Computed values

formula	system	method	remark	Gibbs energy of the reactant complex relative to the separated reactants (25 °C) [kJ/mol]	Gibbs energy of the first transition state relative to the separated reactants (Si-F forms and H transfer, 25 °C) [kJ/mol]	Gibbs energy of the first intermediate relative to the separated reactants (adduct, 25 °C) [kJ/mol]	Gibbs energy of the second intermediate relative to the separated reactants (adduct, 25 °C) [kJ/mol]	Gibbs energy of the third transition state relative to the separated reactants (Si-O breaks, 25 °C) [kJ/mol]	Gibbs energy of the product complex relative to the separated reactants (25 °C) [kJ/mol]
the aqueous cleavage of the Si-O bond of Si(OH)3-OSi(OSiH3)3 (a cluster model of SiO2) by HF with H3O⁺	3 further explicit waters, etchant at 1 mol/L, its parts already together, associative path	LC-ωPBE-D3(BJ)/SMD//B3LYP-D4	this method missed its lab check	30.0	65.2	37.7	36.8	43.2	36.0